DFT results

According to DFT-HSE06, orthorhombic Cs2GeAs2 in Ibam has a calculated least direct gap of 1.92 eV and a calculated band gap with spin-orbit coupling of 1.62 eV. According to DFT-HSE06, Ba4SnO6 in R-3c has a calculated least direct gap of 4.13 eV and a calculated band gap with spin-orbit coupling of 4.12 eV. At the DFT-HSE06 level, trigonal ordered CuGa0.5Al0.5O2 in P-3m1 shows a calculated least direct gap of 3.92 eV, a density of 5.71 g/cm³ and an energy above competing phases of 10 meV/atom. According to DFT-r2SCAN, cubic silicon carbide in I-43d has a calculated least direct gap of 0.85 eV. In experiments on SiC (3C, F-43m), the smallest direct gap is 6.0 eV (298 K). At the DFT-HSE06 level, orthorhombic Cs2MgSe2 in Ibam shows a calculated least direct gap of 3.62 eV and a calculated band gap with spin-orbit coupling of 3.31 eV. At the DFT-HSE06 level, BeGeO3 in P63cm shows a calculated least direct gap of 5.22 eV and a calculated band gap with spin-orbit coupling of 5.16 eV. At the DFT-r2SCAN level, cubic barium zinc tungstate in Fm-3m shows a calculated least direct gap of 3.54 eV and a calculated band gap with spin-orbit coupling of 3.35 eV. At the DFT-HSE06 level, triclinic Sr4Bi2ScInO12 in P-1 shows a calculated least direct gap of 2.95 eV and a calculated band gap with spin-orbit coupling of 2.96 eV. At the DFT-HSE06 level, rhombohedral rubidium orthoborate in R-3c shows a calculated least direct gap of 3.23 eV and a calculated band gap with spin-orbit coupling of 3.23 eV. At the DFT-HSE06 level, rhombohedral Ge6Si11 in R-3m shows a calculated least direct gap of 1.69 eV, a calculated band gap with spin-orbit coupling of 1.57 eV, a density of 3.01 g/cm³ and an energy above competing phases of 58 meV/atom. At the r²SCAN+D4 level, B4As4S7 in P-1 shows a calculated least direct gap of 2.39 eV. According to DFT-HSE06, MoTeSe in P-6m2 has a calculated least direct gap of 0.84 eV and a calculated band gap with spin-orbit coupling of 0.64 eV. According to DFT-HSE06, CsGaSb4Si2Se12 in P-42c has a calculated least direct gap of 2.42 eV and a calculated band gap with spin-orbit coupling of 2.37 eV. According to DFT-HSE06, CdZn2O3 in Cmc21 has a calculated least direct gap of 1.87 eV, a calculated band gap with spin-orbit coupling of 1.86 eV, a density of 6.10 g/cm³ and an energy above competing phases of 8 meV/atom. At the DFT-HSE06 level, triclinic Cs11Sb3O13 in P1 shows a calculated least direct gap of 2.16 eV. According to r²SCANh, CaBe8N6 in P-6 has a calculated least direct gap of 3.10 eV, a density of 2.75 g/cm³ and an energy above competing phases of 135 meV/atom.